First-principles data

* hydroxylated α-Al₂O₃(0001) surface with 15.3 bridging OH groups per nm², O atom (in a molecule with no bond to the surface; bonded to C; accepting 3 H bonds from O) of intact adsorbed hexafluoroacetylacetone (enol), surface coverage 0.73 nm⁻²: r²SCAN on r²SCAN+rVV10 geometries (remark: at best metastable, as a reacted form is lower; less sure, as electrons probably drifted into a level that the hole pulls down; a charge-transfer final state, so the main line may lie higher) Bader charge of O with the core hole (hole charge included) -0.71 e, ΔN_Bader of the adsorbate (core-hole state minus ground state, overestimates charge transfer) 0.41
* α-cristobalite SiO₂ (101) with silanol number αOH = 4.9 nm⁻² (single silanols), O atom (in Cl3H3HfO4Ta; bonded to H and Ta) of the adsorbed product of the step Ta-O-H* + HfCl4 → Ta-O-HfCl3* + HCl (earlier: TaCl5 binds at O-H and loses Cl as HCl, then H2O replaces the grafted group's Cl with OH, releasing HCl (four times)), surface coverage 0.61 nm⁻²: r²SCAN on r²SCAN+rVV10 geometries (remark: the product may have lower forms) Bader atomic charge q(O) in the electronic ground state -1.19 e, Bader charge of O with the core hole (hole charge included) -0.86 e, ΔN_Bader of the adsorbate (core-hole state minus ground state, overestimates charge transfer) 0.15
* monoclinic hafnia (P2₁/c), Be incorporated on the Hf sublattice, charge -2, atom: O with 1 Be at 1.53 Å and 2 Hf at 2.05 to 2.11 Å, 1.5 Å from the defect: r2SCAN meta-GGA ground-state q_Bader(O) -1.44 e, change in O Bader charge relative to the perfect crystal -0.15 e
* (2×2)-O_fcc/Ir(111) at θ_O = 0.25, O atom (in C4H10AlO; bonded to C and Al, and to Ir of the surface) of reacted AlMe2(OiPr) (split into C4H10AlO (on Ir and O) and CH3 (on O)), surface coverage 0.98 nm⁻²: r²SCAN on r²SCAN+rVV10 geometries (remark: other products may be lower) Bader atomic charge q(O) in the electronic ground state -1.26 e, Bader charge of O with the core hole (hole charge included) -0.78 e, ΔN_Bader of the adsorbate (core-hole state minus ground state, overestimates charge transfer) 0.45
* baddeleyite (zirconium dioxide), Ge incorporated on the Zr sublattice, charge -2, atom: O with 1 Ge at 1.96 Å and 2 Zr at 2.03 to 2.13 Å, 2.0 Å from the defect: r2SCAN meta-GGA ground-state q_Bader(O) -1.31 e, change in O Bader charge relative to the perfect crystal -0.01 e
* wurtzite zinc(II) oxide (P6₃mc), S incorporated on the O sublattice adjacent to a native Zn interstitial, defect charge of +2: r2SCAN meta-GGA q_Bader(O) for one atom 3.2 Å from the defect center -1.28 e, q_Bader(Zn) for one atom 3.2 Å from the defect center 1.22 e, average net Bader charge of 2 zinc atoms at a distance of 3.7 Å from the defect centre 1.26 e, q_Bader(O) for one atom 3.9 Å from the defect center -1.27 e
* (111) face of TiN with a full O adlayer, one-third H-capped, occupying the positions of the missing next N layer, O atom (in ClMoO2; bonded to Mo; accepting an H bond from O; one of 2 alike) of the adsorbed product of the step O-H* + MoO2Cl2 → O-MoO2Cl* + HCl, surface coverage 1.08 nm⁻²: r²SCAN on r²SCAN+rVV10 geometries (remark: an idealized termination; the product may have lower forms) Bader atomic charge q(O) in the electronic ground state -0.85 e, Bader charge of O with the core hole (hole charge included) -0.62 e, ΔN_Bader of the adsorbate (core-hole state minus ground state, overestimates charge transfer) 0.93
* IGZO (P2/m), Hf incorporated on the Ga sublattice, Ga and Zn ordered in rows, charge +1, atom: O with 1 Ga at 1.90 Å, 1 Hf at 1.99 Å and 2 Zn at 2.01 to 2.44 Å, 2.0 Å from the defect: r2SCAN meta-GGA ground-state q_Bader(O) -1.30 e, change in O Bader charge relative to the perfect crystal 0.00 e
* W (Im-3m), O trapped at a vacancy, O next to 5 W: r2SCAN meta-GGA net Bader charge of oxygen -1.22 e, Bader atomic volume of oxygen 9.5 Å3
* clean NiSi(010) surface (indexed in Pnma with b as the shortest axis), O atom (bonded to H and C, and to Si of the surface) of intact adsorbed MeOH, surface coverage 0.89 nm⁻²: r²SCAN on r²SCAN+rVV10 geometries (remark: the thin slab distorts; the surface is metastable, as it has a lower form) Bader atomic charge q(O) in the electronic ground state -1.34 e, Bader charge of O with the core hole (hole charge included) -0.86 e, ΔN_Bader of the adsorbate (core-hole state minus ground state, overestimates charge transfer) 0.49
* cubic indium(III) oxide, vanadium incorporated on the In sublattice, charge +2, on the In site with 6 O at 2.13 to 2.23 Å, atom: O with 1 V at 1.80 Å and 3 In at 2.36 to 2.38 Å, 1.8 Å from the defect: r2SCAN meta-GGA ground-state q_Bader(O) -1.14 e, change in O Bader charge relative to the perfect crystal 0.15 e
* niobium metal (Im-3m), O–vacancy complex, O coordinated by 5 Nb: r2SCAN meta-GGA net Bader charge of oxygen -1.33 e, Bader atomic volume of oxygen 10.2 Å3